Simulation summary

With r2SCAN, we obtain for SnZrLaKO6 (I-4) (+1% equibiaxial strain in (110)) a V/N of 14 Å3/atom.
With MACE-MPA-0 (machine-learned potential), we obtain for Ga2BaGeO6 (R3) (R3 site ordering, fraction of unlike pairs = 33%) a V/N of 15 Å3/atom.